First-principles data

Crystal  Space group  Case  Functional  Remark  CBM depth below vacuum [eV]
Sn<sub>3</sub>CGe<sub>2</sub>  P3m1  (11-20) surface, 4.1 Å film  DFT-PBE  -  3.97
WMo<sub>2</sub>S<sub>3</sub>Se<sub>3</sub>  Cm  two-dimensional crystal, 1 layer  rev-vdW-DF2  doubtful  4.08
WMoTe<sub>4</sub>  -  two-dimensional crystal  DFT-PBE  -  3.72
sinoite (disilicon dinitride oxide)  -  (010) surface, 5.5 Å film  hybrid DFT (HSE06)  -  3.21